Calculated properties

KNaTeCl₆ (No. 149) was studied in r2SCAN+rVV10, where its m_e* equals 2.00 m₀.